Calculated properties

[r²SCAN+rVV10] CdZn2Te3 (100) surface (space group #36), 6.6 Å thin film: ionisation energy = 5.82 eV
[HSE06] ordered HfS1.5Se0.5, point defect Te_Se in a sheet, 1/6 substitution: ionisation energy = 6.54 eV
[SCAN+rVV10] TlRuF6 (11-20) surface (space group #166), 7.7 Å thin film: ionisation energy = 8.57 eV
[HSE06] HfSr2Te4 (010) surface (space group #55), 6.6 Å thin film: ionisation energy = 4.79 eV
[SCAN] ordered In0.5Ga0.5S0.75Se0.25 (space group #8), free-standing 2D crystal, 1L (remark: doubtful): ionisation energy = 6.45 eV
[LDA] Ga2SeS (space group R3m), sheet, 2 layers (remark: doubtful): ionisation energy = 5.61 eV
[r²SCAN+D3(BJ)+SOC] Ba2CdB2O6 (space group C2/m), (100) surface, 4.2 Å film: ionisation energy = 3.87 eV
[HSE06] ZnMg2N2 (100) surface (space group #12), 4.6 Å thin film: ionisation energy = 4.33 eV
[r2SCAN] BiCaO3 (010) surface (space group #14), 6.0 Å thin film: ionisation energy = 5.79 eV
[r2SCAN] ZnHfN2 (space group R-3m), (11-20) surface, 13.2 Å film: ionisation energy = 4.43 eV
[PBEsol] ordered Mg0.4Cd0.6Te (100) surface (space group #5), 15.3 Å thin film: ionisation energy = 5.26 eV
[r2SCAN] Ga2GeTe (110) surface (space group #122), 16.8 Å thin film: ionisation energy = 4.79 eV